Crystal	System	Theory	Pt-Cl distance (breaking bond) [Å]	Mayer bond order of the breaking Pt–Cl bond	Al-C distance (breaking bond) [Å]	Mayer bond order of the breaking Al–C bond	r(Pt–C) for the bond being formed [Å]	Mayer bond order of the forming Pt-C bond
activated complex through which Pt(CH₃)Cl(CO)₂ and Al(CH₃)₃ exchange ligands in the gas phase to form Pt(CH₃)₂(CO)₂ and Al(CH₃)₂Cl	singlet-state reaction	ωB97X-D3(BJ)	2.45	0.46	2.04	0.84	2.59	0.20